Calculated properties

Compound; Case; Method; Remark; AIM charge of the reacting Ti atom in the transition structure [e]; AIM charge of the reacting O atom in the transition structure [e]; AIM charge of the reacting Al atom in the transition structure [e]; AIM charge of the reacting C atom in the transition structure [e]
bare anatase TiO2(101); reaction AlMe2(OiPr) → AlMe(OiPr)* + Me* (dissociative adsorption), 1.16 nm² cell; r2SCAN+rVV10; charges from the smooth valence density; 2.25; -1.42; 2.38; -0.37